First-principles data

When AlCl3 adsorbed on amorphous HfO2 with 6.7 OH per nm² (coverage 0.84 per nm², intact) is calculated with r²SCAN+rVV10 (remark: one small patch, and a learned potential made the glass; a bond of the surface opens), the closest bonding distance of adsorbate Cl to surface Hf is 3.03 Å, the closest bonding distance of adsorbate Al to surface O is 1.75 Å, the d_min(H···Cl) for O-H···Cl hydrogen bonds donated by the surface is 2.12 Å and the maximum adsorption-induced Al–Cl bond length change is 0.109 Å.